First-principles data

Compound & Symmetry & Functional & Lowest optical phonon frequency at Γ (imaginary shown as negative) [1/cm] & one-third of the trace of the high-frequency dielectric tensor & Isotropically averaged refractive index n(λ → ∞) \\
\hline
monoclinic SrZnGa2O5 & C2, #5 & PBEsol & 47.49 & 4.266 & 2.065 \\